Task: estimate the r²SCAN result for rhombohedral HfMgN2 [R-3m, #166].
Answer: mean on site force constant (Mg) 128 N/m, mean on site force constant (Hf) 324 N/m and mean on site force constant (N) 221 N/m